Simulation summary

Ti substituting for Si paired with Be substituting for Si in 4H-SiC (on the hexagonal site of Si and the quasi-cubic site of Si, net spin 2 μB at charge 0 and 1 μB at charge -1) was studied in DFT (r2SCAN) (remark: the spin is unsure; from an extrapolated curve; such values missed their lab check), where its relaxation energy (charge 0, from the geometry of charge -1) equals 0.22 eV and its Huang Rhys factor (charge 0, from the geometry of charge -1) equals 4.1.